Computed values

F on O's site in a stack of amorphous HfO2 between TiN(001) electrodes with 5.2 more O per nm², 5.2 Å from the electrode's outer plane at interface 1, in the amorphous HfO2, at a site bonded to 3 Hf, 8.6×10¹³ per cm² by LAK (remark: one site in one model; the charge is unsure) -> charge state at the electrode's Fermi level 1 e